Experiment gives bulk AlP (sphalerite, F-43m) a band gap of 2.5 eV (298 K). PBEsol gives the (11-20) surface of 2H-aluminum monophosphide (d_slab = 5.8 Å) a computed VBM–CBM gap of 1.2 eV.
In the lab, ZnTe (F-43m) shows a band gap of 2.26 eV (298 K). HSE06@PBE gives ZnTe in P6422 a computed VBM–CBM gap of 1.3 eV.
LDA predicts that the (110) surface of MgCd in Pmma (5.5 Å film) has a computed VBM–CBM gap of 0.0 eV.
r2SCAN predicts that the (11-20) surface of Li2F in #164 (d_slab = 4.3 Å) has a computed VBM–CBM gap of 0.0 eV.